DFT results

At the r2SCAN meta-GGA level, tetragonal NaAg2SbO4 (P4_122, tetragonal) shows a total magnetic moment per atom of 0.00 μ_B/atom.
At the r2SCAN meta-GGA level, triclinic ordered NaMg0.75Zn0.25H3 (P-1, triclinic) shows a G of 30 GPa and a Young's modulus of 73 GPa.
According to r2SCAN+U, scaled to measurement, monoclinic YCuMg3S5 (C2/m, monoclinic) has a photoluminescence (PL) emission energy of divalent manganese from r2SCAN with a Hubbard U correction of 1.86 eV.
According to r2SCAN+rVV10, rhombohedral CsCuCd2Ga6Sn8Te8 (R-3m, rhombohedral) has an average volume per atom of 36.6 A^3/atom.
According to B3LYP, Ca15Sn16RuO48 (R3) (remark: the magnetic order is undecided) has a largest local moment of 1.23 μ_B.
At the r2SCAN meta-GGA level, orthorhombic BaLa4Au4 (Immm, orthorhombic) shows a total magnetic moment per atom of 0.00 μ_B/atom.
According to RPBE, hexagonal Hf2Co3Ga(10-12) surface (P6_3/mmc, hexagonal) has a ΔE_N (RPBE) of -1.15 eV.
At the r2SCAN meta-GGA level, H_i in cubic Ni3Ga3Si4 (Im-3m, cubic) (remark: in a cell of 20 atoms) shows a binding energy (BE) of one additional H atom of -1.14 eV and a relaxation volume of one H interstitial of 7.1 Å3.